Formula  Space group  Functional  Result
hexagonal NiPdGe  P$\bar{6}$2m  r²SCAN  electron occupation of the 3d subshell per nickel atom 8.9; Ni 3d-band center vs. E$_{F}$ (occupied states) -1.89 eV; electron occupation of the 4d subshell per palladium atom 9.3; Pd 4d-band center vs. E$_{F}$ (occupied states) -3.48 eV; electron occupation of the 4s subshell per germanium atom 1.4; Ge 4s-band center vs. E$_{F}$ (occupied states) -9.68 eV
tetragonal ScMgTl$_{2}$  P4/mmm  r²SCAN  ρ × λ (worst axis) 15.8 ×10⁻¹⁶ Ω m²
monoclinic LiTlZnTe$_{2}$  C2/m  r2SCAN+rVV10  m$_{e}$* (DOS) 1.3 mₑ; conduction-band effective DOS at room temperature 3.7e+19 cm⁻³; E$_{CB2}$ − E$_{CB1}$ 0.44 eV; effective mass of holes 0.85 mₑ; valence band DOS mass 2.9 mₑ; hole effective density of states (Nv) at room temperature 1.2e+20 cm⁻³
orthorhombic ScNiGa$_{3}$  Pnma  r²SCAN  real part of the dielectric constant at a wavelength of 633 nm 0.85; ε″(633 nm) 20
orthorhombic Ac$_{4}$CoBr$_{5}$  Immm  r2SCAN+rVV10  density of states at the Fermi level 0.27 per eV per atom
Rb2Ag2PaTe4  C2/m  r2SCAN+rVV10  main component V$_{zz}$ of the EFG tensor at Rb -1.39 ×10²¹ V/m²; Rb quadrupolar asymmetry parameter η$_{Q}$ 0.02; size of the Rb NMR quadrupolar coupling C$_{Q}$ 4.49 MHz; max. NQR freq. (Rb) 2.24 MHz; main component V$_{zz}$ of the EFG tensor at Ag 1.49 ×10²¹ V/m²; Ag quadrupolar asymmetry parameter η$_{Q}$ 0.77
orthorhombic RaCuO$_{2}$  Cmcm  r2SCAN+U  highest spin moment in any atom-centred sphere 0.54 μ_B
monoclinic Mn(SO$_{4}$)$_{2}$  C2/m  r2SCAN+U+rVV10 shifted to the HSE06 gap  absorption threshold for vertical transitions at α = 1 μm⁻¹ 3.18 eV; calculated absorption edge offset above E$_{g}$ 0.07 eV; absorption threshold for vertical transitions at α = 10 μm⁻¹ 3.18 eV; direct-transition absorption coefficient α(589 nm) 0.00 per μm; η$_{max}$ of an ideal 0.5 μm thick solar cell (direct transitions only) 2.8 %